Calculated properties

1. HgCd4Te5 (space group R3m): r2SCAN, of the electrons alone, at long wavelengths Δn 0.082, refractive index 2.964
2. CaAg₂GeSe₄ (space group I222), (001)-oriented surface: r2SCAN+rVV10 surface energy per unit area 0.30 J/m^2